Computed values

Crystal & Symmetry & Case & Theory & Remark & Result \\
\hline
Sr3PdAs4 & Immm & - & r2SCAN meta-GGA & - & E$_{form}$ -1.1 eV per atom \\
BiIrTe & P2$_{1}$3, No. 198 & - & SOGGA11 & - & E$_{form}$ -0.4 eV per atom \\
Cs$_{4}$TeSe & P4/mmm, No. 123 & - & vdW-DF-cx & doubtful & direction-averaged hole mass m$_{h}$ (harmonic mean) 1.931 mₑ \\
MoHfZr & I4mm, No. 107 & cell parameters taken from ZrNbMo & DFT (PBEsol) & - & density of states within about 0.2 eV of the Fermi energy 1.436 states/eV per atom; Fermi velocity averaged over the Fermi surface 3.316 10⁵ m/s; orientationally averaged unscreened plasma frequency 5.506 eV; bare in-plane plasma frequency ω$_{p}$,ab 6.044 eV; ω$_{p}$ ∥ c 4.232 eV; direction-averaged ρλ 6.519 10⁻¹⁶ Ω m² \\